Calculated properties

- GaTeCl (Pnnm), window: 150 450: r2SCAN+rVV10 position of the strongest Raman peak between 150 and 450 cm⁻¹ 364 1/cm, Raman efficiency of the most intense line between 150 and 450 cm⁻¹ 593.7 10⁻⁹ per cm and steradian, Raman efficiency summed over all non-longitudinal modes between 150 and 450 cm⁻¹ 825.9 10⁻⁹ per cm and steradian, integrated intensity of the strongest Raman peak between 150 and 450 cm⁻¹ relative to the total above 50 cm⁻¹ (LO modes excluded) 13 %, frequency of the highest phonon mode at Γ without the non-analytical term correction (NAC) 369 1/cm